{"compound": "BaPt₂Sb₂", "space_group": "C2/m, No. 12", "system": "neutral Ba vacancy, periodic cell with 40 atoms", "method": "DFT-r2SCAN", "average outward movement of the atoms coordinating the defect site [angstrom]": -0.025, "maximum host-atom displacement [angstrom]": 0.134}
{"compound": "MnFe2Pt", "space_group": "I4/mmm", "method": "MS1", "remark": "not the ground state", "calculated band gap [eV]": 0.00}
{"compound": "Ga₈PAs₅Sb₂", "space_group": "Pmm2, No. 25", "system": "Bi incorporated on the As sublattice (site 2 of 3), 1/10 substitution", "method": "DFT-r2SCAN", "substitution energy [eV]": 1.22}
{"compound": "Zn₂Mo₃O₈", "space_group": "P6₃mc, No. 186", "system": "W incorporated on the Mo sublattice, 1/6 substitution", "method": "OFR2", "remark": "doubtful: this method may have relaxed the cell to another structure than the given one", "density of electronic states g(E) within roughly 0.4 eV on either side of the Fermi level [states/eV per atom]": 0.088}